We ran HSE on Ge2LaNbO6 [R3] and found that its calculated Eg (direct) is 3.550 eV.
When Rb2LuAgCl6 [Fm-3m] is calculated with SCAN0, the calculated Eg (direct) is 6.720 eV.